{"formula": "tetragonal Na2AgPO4", "sg": "I-42m, tetragonal", "xc": "DFT-PBEsol", "ΔEf [eV/atom]": -1.8}
{"formula": "tetragonal Na2UO4", "sg": "I4/mmm, tetragonal", "xc": "BLYP", "calculated smallest direct gap [eV]": 2.183}